Simulation summary

bare Cu(100), surface Cu atom (bonded to 8 Cu, and to In of the adsorbate; level with the adsorbate-free surface's top heavy atom; one of 2 alike) beside reacted InMe3 (split into CH3In (on Cu) and 2 × CH3 (on Cu)), coverage 0.99 per nm² by PBEsol ΔSCF on r2SCAN+rVV10 geometries (remark: its lab check passed, but had no case like this; other products may be lower) => Cu 2p3/2 core-level binding energy (CLBE, Fermi-level reference, aligned to one measured peak) 932.79 eV, Cu 2p3/2 CLS relative to the substrate component -0.02 eV